rearranged bare monoclinic HfO$_{2}$(001) after adsorption of 2.8 HF/nm² (1.05 nm² surface cell) was studied in rev-vdW-DF2//r2SCAN+rVV10 (remark: a rebuilt layer, which a real surface needn't reach), where its change in the vacuum level from the unmodified surface, with potentials aligned deep in the slab equals -0.58 eV. initially pristine wurtzite ZnO(10$\bar{1}$0) with HBr adsorbed at 3.0 nm⁻² (1.34 nm² surface cell) was studied in RPBE//r2SCAN+rVV10, where its change in the vacuum level from the unmodified surface, with potentials aligned deep in the slab equals 0.43 eV. Within HSE06//r2SCAN+rVV10, 1L-MoS$_{2}$ after S → O exchange of 8.6 S per nm² (1.40 nm² surface cell) is found to have a change in the vacuum level from the unmodified surface, with potentials aligned deep in the slab of 1.17 eV. hydroxylated α-Al2O3(0001), with 15.3 bridging OH per nm², after adsorbing 1.5 HF per nm² (1.37 nm² cell) was studied in RPBE//r2SCAN+rVV10 (remark: a rebuilt layer, which a real surface needn't reach), where its change in the vacuum level from the unmodified surface, with potentials aligned deep in the slab equals 0.34 eV. Within r2SCAN+rVV10, monolayer H-terminated Si(110) (one H per top Si atom) after adsorbing 0.8 HCl molecules per nm² (1.25 nm² surface cell) (remark: a rebuilt layer, which a real surface needn't reach; this method missed its lab check on level shifts) is found to have a change in the vacuum level from the unmodified surface, with potentials aligned deep in the slab of 0.21 eV. Within HSE06//r2SCAN+rVV10, initially clean amorphous InGaZnO$_{4}$ with 3.4 O atoms per nm² each replaced by 2 F (1.16 nm² surface cell) (remark: a rebuilt layer, which a real surface needn't reach; one patch of a glass that a learned potential made) is found to have a change in the vacuum level from the unmodified surface, with potentials aligned deep in the slab of 0.87 eV. hydroxylated rutile SnO2(110), with 4.7 terminal OH and 4.7 bridging OH per nm², after adsorbing 1.6 HCl per nm² (1.29 nm² surface cell) was studied in RPBE//r2SCAN+rVV10 (remark: sensitive to the slab's thickness), where its change in the vacuum level from the unmodified surface, with potentials aligned deep in the slab equals 0.13 eV. a rearranged model of NH$_{2}$- and NH-bearing amorphous Si$_{3}$N$_{4}$ with Cl replacing NH$_{2}$ at an areal density of 3.4 nm⁻² (1.16 nm² surface cell) was studied in r2SCAN+rVV10 (remark: a rebuilt layer, which a real surface needn't reach; one patch of a glass that a learned potential made), where its change in the vacuum level from the unmodified surface, with potentials aligned deep in the slab equals 1.24 eV. initially unpassivated, dimerized germanium (100) in the buckled p(2×2) structure, after taking up 4.7 HBr per nm² by adsorption (1.28 nm² surface cell) was studied in HSE06//r2SCAN+rVV10 (remark: a rebuilt layer, which a real surface needn't reach; r2SCAN+rVV10 missed its lab check on level shifts), where its change in the vacuum level from the unmodified surface, with potentials aligned deep in the slab equals 0.98 eV. Within RPBE//r2SCAN+rVV10, initially bare α-MoO3(010), after replacing 0.8 O per nm² by 2 F each (1.29 nm² cell) (remark: the slab may be too thin) is found to have a change in the vacuum level from the unmodified surface, with potentials aligned deep in the slab of -0.05 eV. the initially bare monoclinic ZrO$_{2}$ ($\bar{1}$11) surface at a HBr coverage of 6.8 nm⁻² (1.33 nm² surface cell) was studied in rev-vdW-DF2//r2SCAN+rVV10 (remark: a rebuilt layer, which a real surface needn't reach), where its change in the vacuum level from the unmodified surface, with potentials aligned deep in the slab equals 1.44 eV. the InP(110) surface carrying 4.1 adsorbed fluorine atoms per nm², with no adsorbates beforehand (1.47 nm² surface cell) was studied in HSE06//r2SCAN+rVV10 (remark: a rebuilt layer, which a real surface needn't reach; r2SCAN+rVV10 missed its lab check on level shifts), where its change in the vacuum level from the unmodified surface, with potentials aligned deep in the slab equals 0.08 eV. Within rev-vdW-DF2//r2SCAN+rVV10, AlN(10-10), with one NH2 on each top Al and one H on each top N, after replacing 2.2 NH2 per nm² by Cl (0.93 nm² surface cell) is found to have a change in the vacuum level from the unmodified surface, with potentials aligned deep in the slab of 0.85 eV. initially bare bixbyite In2O3(111), after replacing 1.7 O per nm² by 2 Br each (1.78 nm² cell) was studied in rev-vdW-DF2//r2SCAN+rVV10, where its change in the vacuum level from the unmodified surface, with potentials aligned deep in the slab equals 0.41 eV. hydroxylated anatase TiO2(001), with 4.7 terminal OH per nm², after replacing 4.7 OH per nm² by F (1.28 nm² cell) was studied in rev-vdW-DF2//r2SCAN+rVV10, where its change in the vacuum level from the unmodified surface, with potentials aligned deep in the slab equals 0.93 eV. Within RPBE//r2SCAN+rVV10, the GaN(10$\bar{1}$0) surface carrying 18.3 adsorbed fluorine atoms per nm², with no adsorbates beforehand (0.99 nm² surface cell) (remark: a rebuilt layer, which a real surface needn't reach) is found to have a change in the vacuum level from the unmodified surface, with potentials aligned deep in the slab of 2.72 eV. Within rev-vdW-DF2//r2SCAN+rVV10, the initially bare (100) surface of MgO after replacing 8.5 O per nm² with 2 F each (1.41 nm² surface cell) (remark: a rebuilt layer, which a real surface needn't reach) is found to have a change in the vacuum level from the unmodified surface, with potentials aligned deep in the slab of 1.49 eV. α-quartz SiO$_{2}$(0001) with 9.7 OH per nm² before adsorption, all in geminal Si(OH)2 pairs, after taking up 4.2 HF per nm² (1.44 nm² surface cell) was studied in RPBE//r2SCAN+rVV10 (remark: a rebuilt layer, which a real surface needn't reach), where its change in the vacuum level from the unmodified surface, with potentials aligned deep in the slab equals -0.47 eV. diamond(100)(2×1) + 4.0 F/nm², adsorbed on the bare symmetric-dimer surface (1.01 nm² surface cell) was studied in HSE06//r2SCAN+rVV10 (remark: r2SCAN+rVV10 missed its lab check on level shifts; r2SCAN+rVV10's magnetism here may be an artefact), where its change in the vacuum level from the unmodified surface, with potentials aligned deep in the slab equals 0.58 eV. Si$_{0.5}$Ge$_{0.5}$(100)-(2×1), with one H on each dimer atom, after replacing 4.9 H per nm² by Cl (1.23 nm² surface cell) was studied in HSE06//r2SCAN+rVV10 (remark: one random arrangement of the alloy; r2SCAN+rVV10 missed its lab check on level shifts), where its change in the vacuum level from the unmodified surface, with potentials aligned deep in the slab equals 1.11 eV. a reconstruction of the clean β-phase Ga$_{2}$O$_{3}$ (010) face, after HF adsorption (15.3 molecules nm⁻²) (1.37 nm² surface cell) was studied in RPBE//r2SCAN+rVV10 (remark: a rebuilt layer, which a real surface needn't reach), where its change in the vacuum level from the unmodified surface, with potentials aligned deep in the slab equals -0.39 eV.